Computed values

With r2SCAN+rVV10, we obtain for a Hf atom (bonded to 3 N and 5 C, and to O of the surface) of intact adsorbed HfCp(NMe2)3 on clean In₂O₃(111) (bixbyite, space group Ia-3) (areal coverage of 0.56 per square nanometer) (remark: at best metastable, as a reacted form is lower) a shortest bond length Hf-N of 2.04 Å, a longest bond length Hf-N of 2.27 Å, a shortest bond length Hf-C of 2.57 Å, a longest bond length Hf-C of 2.64 Å, a bond length Hf-O (to the surface) of 2.20 Å and a height above the adsorbate-free surface's top heavy atom of 1.9 Å. With r2SCAN+rVV10, we obtain for a Hf atom (in C16H41HfN4, which has no bond to the surface; bonded to 4 N) of reacted Hf(NEt2)4 (turned into C16H41HfN4 (with H from the slab, with no bond to the surface)) on Ru(0001) fully covered with fcc-site H (areal coverage of 0.63 per square nanometer) (remark: other products may be lower) a shortest bond length Hf-N of 2.00 Å, a longest bond length Hf-N of 2.31 Å and a height above the adsorbate-free surface's top heavy atom of 4.9 Å.